DFT results

compound	system	functional	result
gas-phase insertion reaction of SiHCl with Al(CH3)2Cl giving Al(SiHCl2)(CH3)2	-	ωB97X-D3(BJ)	Al-Cl distance (reacting bond in the first reactant) 2.11 Å; Al-Cl Mayer bond order (reacting bond in the first reactant) 1.14; Hirshfeld charge on the Al in the first reactant 0.58 e
transition state for gas-phase ligand exchange between VOCl3 and Al(C2H5)3 to give VO(C2H5)Cl2 and Al(C2H5)2Cl	step 1 of the 2-step path with 2S+1 = 1	ωB97X-D3(BJ)	Al-Cl distance (bond that the reaction forms) 3.74 Å; Al-Cl Mayer bond order (bond that the reaction forms) 0.00
product complex of the gas-phase ligand exchange ZnCl2 + Al(N(CH3)2)3 → Zn(N(CH3)2)Cl + Al(N(CH3)2)2Cl	singlet state	ωB97X-D3(BJ)	Al-Cl distance (bond that the reaction forms) 2.13 Å; Al-Cl Mayer bond order (bond that the reaction forms) 1.16